At the r2SCAN+rVV10 level, a surface Ge atom (bonded to 2 Si and Ge, and to S of the adsorbate; 0.5 Å below the adsorbate-free surface's top heavy atom) beside reacted SF6 (split into F3S (on Ge), F (on Ge) and 2 × F (on Si)) on (100)-oriented Si0.5Ge0.5 with a bare surface (tilted dimers, p(2×2) superstructure) (coverage 0.82 per nm²) (remark: one random arrangement of the alloy; other products may be lower) shows a min. Ge-Si bond distance of 2.39 Å, a largest bond length d(Ge–Si) of 2.46 Å, a length of the Ge–Ge bond of 2.44 Å and a substrate–adsorbate bond distance d(Ge–S) of 2.34 Å.